RuSb2(101)/Ag3PS4(100) heterointerface | r2SCAN+rVV10 with HSE06 band edges | VBM of the film relative to the substrate: 1.07 eV | CBM of the film relative to the substrate: -0.708 eV
Cu2CdSiTe4(001)/NaRhO2(10-14) heterointerface | r2SCAN+rVV10 with HSE06 band edges | VBM of the film relative to the substrate: 0.811 eV | CBM of the film relative to the substrate: -1.30 eV
P-3m1 MgAl2C2(0001) on P63/mmc WSe2(0001) | r2SCAN+rVV10 with HSE06 band edges | VBM of the film relative to the substrate: 0.985 eV | CBM of the film relative to the substrate: 2.10 eV
RbN3(100)/hexagonal MoTe2(0001) heterointerface | r2SCAN+rVV10 with HSE06 band edges | VBM of the film relative to the substrate: -1.09 eV | CBM of the film relative to the substrate: 3.26 eV